Calculated properties

In2BiSb (P4mm)
functional: RPA@r²SCAN
remark: doubtful: it includes the strain energy of another functional's geometry
energy of mixing from InBi and InSb in the P4/nmm structure: 5.373 meV/atom

In4Bi3Sb (I4mm)
functional: MACE-MPA-0 (machine-learned potential)
energy of mixing from InBi and InSb in the P4/nmm structure: 0.252 meV/atom